At the r²SCAN level, orthorhombic PdPt₅Sb₂ (space group #55) shows a distance between the nearest platinum and antimony atoms of 2.63 angstrom and a distance between the nearest palladium and platinum atoms of 2.71 angstrom.